Computed values

## zinc blende gallium(III) arsenide (F$\bar{4}$3m), Mg incorporated on the Ga sublattice neighboring the As vacancy, charge +1, spin 1/2, about C3v symmetry, nucleus: As with 4 Ga at 2.45 to 2.46 Å, 6.03 Å from the atom with the most spin, mean of 6 alike
PBEsol on HSE06 geometries results
remark: this charge is never the stable one; not fully relaxed; the isotropic part lacks core polarization; in a test radical the isotropic part was over 25% off the all-electron value
A$_{iso}$(⁷⁵As): 17.2 MHz
axial hyperfine interaction parameter b for ⁷⁵As (where A∥ = a + 2b): 1.38 MHz